DFT results

Crystal & System & Method & Remark & Infrared intensity per cell for polarization perpendicular to the surface [km/mol] \\
\hline
β-phase Si$_3$N$_4$ (0001) surface with areal densities of 6.0 NH$_2$/nm² and 6.0 NH/nm² & band of the Si-N stretch of NH2 bonded to Si (mixed with the motion of the slab's own bonds; one mode per cell) at the reacting site after the step N-HfCl2(NH2)* + NH3 → N-HfCl(NH2)2* + HCl (earlier: HfCl4 binds at N-H and loses Cl as HCl, then NH3 replaces the grafted group's Cl with NH2, releasing HCl), simulation cell of 1.5 nm² & DFT (PBEsol) & not checked against measurements; the product may have lower forms; less sure, as it couples to atoms that were held & 0.0 \\